First-principles data

Task: estimate the r²SCAN+rVV10 result for the rutile polymorph of TiO₂ (P21/c film, (101) orientation, in-plane lattice interpolated 50% from unstrained toward RuO₂) (remark: not checked against measurements).
Answer: proportion of the valence band edge derived from oxygen states 0.97 and normalised weight w_Ti at the conduction band edge 0.96